Simulation summary

Within scalar-relativistic r2SCAN, the isolated neutral Mo–Ag diatomic system (lowest-lying state found, rV(r)/(Z_1Z_2) in atomic units) (remark: not checked against measurements) is found to have a screening function at r = 0.7 Å of 0.0237, a screening function at r = 0.8 Å of 0.0158, a screening function at r = 0.9 Å of 0.0106, a screening function at r = 1 Å of 0.00723, a screening function at r = 1.1 Å of 0.00503 and a screening function at r = 1.2 Å of 0.00355.

the gas-phase dissociative ionization e⁻ + InMePh → InPh⁺ + CH3 + 2 e⁻ was studied in r2SCAN-D4//ωB97X-D3(BJ) (remark: not checked against measurements), where its thermochemical threshold at 0 K equals 8.18 eV.

Within ωB97M-V/SMD//B3LYP-D4 with no outer waters, [RuO(O2)(OH)2(H2O)] dissolved in water (trigonal bipyramidal, triplet, ligand bound by 1 O; ligand, in any protonation state: peroxide) (remark: a ligand is largely a radical, so the oxidation state is only formal) is found to have an integrated spin density on Ru of 0.52.

Within PBE0-D3(BJ)//ωB97X-D3(BJ), the gas-phase oxidative addition Ir(acac) + H2O → IrH(acac)(OH) (acac: acetylacetonate) (remark: the same calculation in ωB97M-V missed its lab check on activation energies) is found to have a singlet TS enthalpy relative to isolated reactants (T = 298 K) of -64.4 kJ/mol.

An ordered monolayer of the thiol C11H24S (R-SH → RS* + ½ H2, R = undecyl) on clean gold (111) surface (molecules packed at 3.92 per nm², 2 to a cell) was studied in rev-vdW-DF2 (remark: this kind of calculation missed its lab check; without the metal adatoms that real thiolates bind; without the herringbone reconstruction), where its monolayer height, measured from the uncoated surface's highest atom to the molecules' highest atom with H omitted equals 11.8 Å.

An O atom (neighbours In at 2.10 Å (which has 6 O), Ga at 2.11 Å (5 O), In at 2.16 Å (6 O), In at 2.17 Å (6 O)) in amorphous indium gallium zinc oxide with an atomic ratio of In:Ga:Zn = 10:1:1 (quenched, defect-free, sample ID 2, 1 eV broadening applied, energy calibrant: measured ZnO peak) was studied in r2SCAN with a full core hole (remark: not checked against measurements; a learned potential made the glass), where its X-ray absorption cross-section σ at O K-edge peak 1 of 3 equals 0.90 Mb, its O K-edge XAS intensity at the top of peak 2 of 3 (as a cross section) equals 0.95 Mb and its σ_peak (O K-edge XAS, peak 3 of 3) equals 0.34 Mb.

A Ga atom (neighbours O at 1.83, 1.85 and 1.93 Å; H at 1.55 Å; nearest metal Ga at 2.73 Å; 1.55 Å from the defect) at an O vacancy holding one H (charge +1; as H on metal; the missing O was bonded to 3 In and 1 Ga; nearest metals Ga at 1.9 Å, In at 2.5 Å, In at 2.5 Å, In at 2.6 Å and Ga at 3.3 Å) in low-density a-InGaZnO4 (ρ = 5.53 g/cm³) was studied in HSE06 on r2SCAN geometries (remark: such values missed their lab check; a learned potential made the glass), where its ⁷¹Ga quadrupole coupling C_Q (eQV_zz/h) equals -28.9 MHz and its quadrupolar asymmetry equals 0.56.

The etch step *Al + *NH2 + HCl(g) → *Al-Cl + NH3(g) (HCl turning NH2 into NH3) on AlN(0001) surface with three quarters of its outermost Al atoms capped by NH2 and the remainder by NH3 (lateral cell size: 1.00 nm²) was studied in r2SCAN+rVV10 (remark: the polar slab has an unscreened field; the saddle covers only a later part of the step; the saddle may be that of another motion), where its zero-point correction to the activation barrier (from the start of the path) equals 0.03 eV and its zero-point energy difference, transition state minus isolated reactants equals 0.22 eV.